First-principles data

Task: estimate the r²SCAN result for NiSb4Te7 in P-3m1 (at p = 8 GPa) (remark: doubtful: the average over energy may be far from the value at the Fermi level itself, and can even change the other way).
Answer: N(E) within ~0.4 eV of E_F 0.425 states/eV per atom

Q: What does r²SCAN give for YO3 in Cmcm?
A: The atomic volume is 11.4 Å³ per atom.